First-principles data

orthorhombic Bi$_4$TiHf$_3$ (No. 59), neutral bismuth-on-titanium antisite (Bi$_{Ti}$), 32-atom cell by OFR2 -> density of states within about 0.4 eV of the Fermi energy 0.679 states/eV per atom
Na5HCl4 (I4/mmm), (100) surface, 5.9 Å film by DFT (PBEsol) -> valence band maximum below the vacuum level 4.64 eV
tetragonal Rh$_4$Cr$_3$Mo (100) (No. 139), 7.5 Å film by r2SCAN meta-GGA (remark: not the ground state; doubtful) -> density of states within about 0.2 eV of the Fermi energy 1.123 states/eV per atom, maximum local spin moment 3.588 μB
tetragonal PtMo$_2$Nb (No. 131), neutral molybdenum-on-platinum antisite (Mo$_{Pt}$), 32-atom cell, from the pure elements by AM05 (remark: doubtful: it includes the strain energy of another functional's geometry) -> ΔE$_f$ 0.78 eV
tetragonal Ru$_4$Nb$_3$Ta (No. 139) by MACE-MPA-0 (machine-learned potential) -> compression modulus 209 GPa
Ba2PtNi (R3m), neutral Ba vacancy (site 2 of 2), 28-atom cell by DFT (PBEsol) -> density of states within about 0.4 eV of the Fermi energy 0.849 states/eV per atom, near-E$_F$ spin polarization -2.55 %, total magnetic moment per cell 2.291 μB, maximum local spin moment 0.270 μB
orthorhombic Si$_4$C (No. 44), arsenic incorporated on the silicon sublattice (As$_{Si}$) (site 2 of 5), 1 in 40 by DFT-LDA -> density of states within about 0.4 eV of the Fermi energy 0.100 states/eV per atom
GaY$_2$Si$_2$, (100) slab, about 8 Å thick (on the ordered crystal's own axes), with La for the outermost Y by DFT (PBEsol) -> average distance from each atom to its closest neighbor 2.659 Å, out-of-plane distance between the outermost atoms 6.517 Å, nearest-neighbor distance between a substituted site and the rest of the film 2.956 Å
tetragonal Mo$_2$VB$_2$ (101) (No. 127), 5.5 Å film by HSE06 hybrid DFT (remark: doubtful: it includes the strain energy of another functional's geometry) -> γ$_{surf}$ 3.85 J m-2
orthorhombic Al$_{12}$MoW$_2$Ti (No. 25) by LAK -> density of states within about 0.4 eV of the Fermi energy 0.347 states/eV per atom
InCaBr$_3$, (010) slab, about 14 Å thick, with Tl for the outermost In by DFT (PBEsol) -> average distance from each atom to its closest neighbor 2.901 Å, out-of-plane distance between the outermost atoms 12.72 Å, nearest-neighbor distance between a substituted site and the rest of the film 3.033 Å
Cr8Rh (I4/mmm), (101) surface, 10.8 Å film by HISS -> calculated band gap E$_g$ 0.00 eV
cubic TiMg$_7$H$_{16}$ (No. 225), neutral interstitial magnesium (Mg$_{i}$), 24-atom cell by r2SCAN meta-GGA -> density of states within about 0.4 eV of the Fermi energy 0.076 states/eV per atom, total magnetic moment per cell 0.141 μB
Y2Rh2Zn (C2/c) by HSE06 hybrid DFT (remark: doubtful: it includes the strain energy of another functional's geometry) -> formation energy from the elements -0.90 eV atom⁻¹
orthorhombic CoHfSi$_2$ (No. 63) by WC -> calculated band gap E$_g$ 0.00 eV
rhombohedral Hg$_2$NaKBr$_6$ (11$\bar{2}$0) (No. 148), 7.1 Å film by HSE12+SOC (remark: doubtful: it includes the strain energy of another functional's geometry) -> γ$_{surf}$ 0.02 J m-2
trigonal Na$_2$SO$_3$ (No. 147), nitrogen incorporated on the oxygen sublattice (N$_{O}$), 1 in 18 by HISS -> calculated HOMO-LUMO gap 3.360 eV, total magnetic moment per cell 1 μB, maximum local spin moment 0.278 μB
rhombohedral PbMgSe$_2$ (No. 160) by DFT (PBEsol) -> formation energy from the elements -0.82 eV atom⁻¹
orthorhombic CuNiYLa (110) (No. 38), 8.5 Å film by r2SCAN meta-GGA -> γ$_{surf}$ 0.95 J m-2
cubic PdRh$_7$ (No. 225) by r2SCAN meta-GGA -> lattice parameter a 7.635 Å
orthorhombic Cu$_2$In$_3$TlCl$_4$Br$_4$ (No. 38) by PET-OMAD-S (machine-learned potential) (remark: doubtful: the cell and its end members may not have kept one structure) -> mixing enthalpy with respect to I4/mmm Tl$_2$CuCl$_2$Br$_2$ and I4/mmm In$_2$CuCl$_2$Br$_2$ -1.417 meV per atom
trigonal Mg$_2$SeTe (No. 156) by r2SCAN meta-GGA -> G$_{VRH}$ 15.25 GPa, modulus of elasticity (Hill average) 40.89 GPa, second-order elastic constant C$_{11}$ 64.70 GPa, second-order elastic constant C$_{12}$ 34.65 GPa, second-order elastic constant C$_{13}$ 29.18 GPa, second-order elastic constant C$_{33}$ 69.02 GPa
tetragonal AlFe$_2$Ta (No. 123), neutral aluminum vacancy (V$_{Al}$), 32-atom cell, from the pure elements by OFR2 (remark: doubtful: it includes the strain energy of another functional's geometry) -> ΔE$_f$ 4.70 eV
CsNaCd2Sb2 (P-3m1), (11-20) surface, 12.1 Å film by HSE06 hybrid DFT -> calculated band gap E$_g$ 1.01 eV